Computed values

Crystal	Case	Method	Mean distance from Al to 4 O neighbours (for the defect's Al) [Å]
cubic yttria	Al substitutional on Y, charge state +2, C2 symmetry	HSE06 at r2SCAN's lattice	1.840